Calculated properties

[r2SCAN+rVV10] wurtzite AlN doped with 8.33% Lu on the cation sites, (0001) film, equibiaxial strain -1%, one SQS realization, cell contents Al44Lu4N48 (remark: this method missed its lab check): electromechanical coupling kt² = 6.8 %
[DFT-r2SCAN] wurtzite AlN with Si on 12.5% of the cation sites and compensating vacancies on 4.17% of the cation sites, stress-free, one quasi-random Al40Si6N48 cell (remark: the same calculation in r2SCAN+rVV10 missed its lab check): electromechanical coupling kt² = 6.4 %
[DFT-PBEsol] wurtzite Al0.67Sc0.33N doped with 2.08% La on the cation sites, zero stress, one Al31Sc16LaN48 special quasirandom structure (SQS) (remark: the same calculation in r2SCAN+rVV10 missed its lab check): electromechanical coupling kt² = 22.8 %
[DFT-r2SCAN] wurtzite AlN with Sc on 8.33% of the cation sites, (0001) film at +2% biaxial strain, one quasi-random Al44Sc4N48 cell (remark: the same calculation in r2SCAN+rVV10 missed its lab check): electromechanical coupling kt² = 15.3 %